V3GaN (Cmcm) by DFT (r2SCAN) => G 95 GPa, E-modulus 237 GPa
Cu2MgO3 (Pmmn) by r²SCAN+U+rVV10 => G 73 GPa, E-modulus 182 GPa
monoclinic CaAl2O4 (P21/c, no. 14) by diffusion Monte Carlo on cohesion (with LDA's fixed nodes) => diffusion Monte Carlo cohesive energy 6.25 eV atom⁻¹
monoclinic GeSi2O6 (C2, no. 5) by DFT (r2SCAN) => bulk modulus B0 42 GPa
monoclinic K4P2O6·4H2O (P21/c, no. 14) by r²SCAN+rVV10 => G 7 GPa, E-modulus 19 GPa
gamma-MgH2 by DFT (r2SCAN) => mass density 1.48 g cm⁻³, energy relative to competing phases -263 meV per atom, cohesion energy 2.39 eV atom⁻¹ [lab value: MgH2 (P42/mnm): density = 1.45 g/cm³, cohesive energy = 658.3 kJ/mol (298.15 K, atomisation enthalpy at 298 K)]
tetragonal Rb2CaF4 (I4/mmm, no. 139) by r²SCAN+rVV10 => G 20 GPa, E-modulus 52 GPa
rhombohedral V3MoO6 (R3, no. 146), double counting: fixed, bands: r2scan, kelvin: 600 by r²SCAN+DMFT at 600 K with a fixed double counting, paramagnetic => largest long-lived local moment along one axis in paramagnetic DMFT 1.90 μB, largest unscreened (instantaneous) local moment along one axis within DMFT 2.27 μB
cubic Ba2CdRuO6 (Fm-3m, no. 225) by DFT (r2SCAN) => magnetization M 0.20 μB per atom
GdZnAlGe2 (P3m1) by DFT-PBEsol (remark: the magnetic order is undecided) => magnetization M 1.40 μB per atom
monoclinic Sr2Cu(OH)6 (P21/c, no. 14) by r²SCAN+rVV10 => G 36 GPa, E-modulus 91 GPa
rhombohedral Ba3RuO6 (R-3, no. 148) by DFT (r2SCAN) => bulk modulus B0 82 GPa
triclinic Ni6O7 (P-1, no. 2), (-121) facet by DFT (r2SCAN) => surface energy γ 1.04 J/m2
EuCu3Fe4O12 (Im-3), (411) surface by DFT (r2SCAN) => surface energy γ 1.39 J/m2
orthorhombic RbKSiO3 (Ama2, no. 40) by DFT (r2SCAN) => volume 17.4 Å³ per atom
MgAl2S4 (I-4) by r²SCAN+rVV10 => magnetization M 0.00 μB per atom
trigonal K4Zr5O12 (P-3m1, no. 164), (20-23) facet by DFT (r2SCAN) => surface energy γ 1.05 J/m2
LiPtH3 (Cmcm) by DFT (r2SCAN) => theoretical Eg 0.00 eV
rhombohedral Lu3AlO6 (R-3, no. 148) by DFT (r2SCAN) => G 80 GPa, E-modulus 209 GPa
orthorhombic TiNbAs (Pnma, no. 62) by anisotropic Eliashberg theory in r²SCAN => Tc within anisotropic Migdal-Eliashberg theory at the r2SCAN level 0.2 K
cubic SrCa3O4 (Pm-3m, no. 221), (310) facet by DFT (r2SCAN) => surface energy γ 0.97 J/m2
antifluorite Rb2Te (Fm-3m) by DFT (r2SCAN) => G 5.44 GPa, E-modulus 14 GPa
MgHgCd2S4 (I-42m) by DFT (r2SCAN) => E_f -0.87 eV atom⁻¹
tetragonal LiZrSn (P4/nmm, no. 129) by DFT (r2SCAN) => bulk modulus B0 67 GPa